Computed values

r2SCAN meta-GGA gives V_O–2F complex near the interface of a-HfO2 on a-In2O3 (0.6 Å into the amorphous In2O3 from interface 1) (remark: one site in one model; shallow levels aren't counted) a q(EF = E_VBM), a-In2O3 of 1 e and a most stable charge state when EF lies at the CBM of a-In2O3 of 0.00 e.